Computed values

crystal & system & functional & remark & quadrupole coupling C_Q of ¹⁷O [MHz] & field-gradient asymmetry η \\
\hline
melt-quenched amorphous InGaZnO$_4$ (quench rate 3 K/ps) & O atom (of a hydroxyl; neighbours Zn at 2.00 Å (which has 5 O), Zn at 2.05 Å (4 O), In at 2.21 Å (5 O); H at 1.001 Å; 1.0 Å from the defect) at interstitial H (charge +1; as a hydroxyl; nearest metals Zn at 2.4 Å, Zn at 2.4 Å, In at 2.5 Å, Ga at 2.6 Å and Ga at 2.9 Å) & r²SCAN & such values missed their lab check; a learned potential made the glass; includes a lasting rearrangement of the glass & -3.77 & 0.36 \\